Computed values

Na$_{2}$CuSnCl$_{6}$ (sodium copper tin chloride) (R3, #146); HSE06 (remark: without LO-TO splitting); top optical phonon 222 cm-1
trigonal selenium (P3$_{1}$21, #152); r²SCAN+D3(BJ) (remark: doubtful); lattice thermal conductivity across the c axis at 300 K 0.835 W/(m K); vs expt.: thermal conductivity = 1.31 W/(m K) (gray, in the basal plane, 300 K)
MgRh3B (Pm-3m); PBEsol; lowest optical phonon at the zone centre (negative if imaginary) 112.5 cm⁻¹; electron-phonon coupling constant λ 0.392; electrons' mean free path at 300 K 4.961 nm
Al$_{5}$As$_{3}$Sb$_{2}$ (Imm2, #44), +1% biaxial strain in the (001) plane; PBEsol (remark: without LO-TO splitting); top optical phonon 347 cm-1
Ba$_{2}$Se$_{2}$S (P$\bar{1}$, #2); AM05; theoretical band gap 1.51 eV
Sc$_{5}$FePo$_{6}$ (P$\bar{3}$1m, #162); HSE06 (remark: not the ground state); theoretical band gap 0.00 eV
MgZn$_{3}$O$_{4}$ (magnesium zinc oxide) (Cmmm, #65), -2.4% uniaxial strain along [100]; PBEsol (remark: without LO-TO splitting); top optical phonon 528 cm-1
HfRu$_{2}$Ga intermetallic (P4/mmm, #123); PET-OMat-S (machine-learned potential); bulk modulus 195 GPa
ZrSe3 (P21/m), -2% uniaxial strain along [010]; GFN1-xTB (tight binding); lowest optical phonon at the zone centre (negative if imaginary) 48.65 cm⁻¹
Mg$_{2}$Si$_{2}$AsP$_{3}$ (C2, #5); r2SCAN; mean electron mass 0.35 m_e
CsLiTe (P-6m2); PBEsol+D3(BJ) (remark: without LO-TO splitting); top optical phonon 369 cm-1
Cu$_{3}$AsTe$_{4}$ (I$\bar{4}$2m, #121); LDA; theoretical band gap 0.00 eV
BaSrAuBi intermetallic (F$\bar{4}$3m, #216); r2SCAN; mean electron mass 0.15 m_e
SnSi$_{3}$ (tin silicide) (P3m1, #156); HSE06; theoretical smallest direct gap 0.687 eV
CuZn$_{3}$Te$_{4}$ (copper zinc telluride) (P$\bar{4}$3m, #215); HISS; theoretical band gap 0.00 eV
TiPtSi (titanium platinum silicide) (F$\bar{4}$3m, #216); r2SCAN; transverse speed of sound in a polycrystal 2.948 km/s; elastic Debye temperature 382.9 K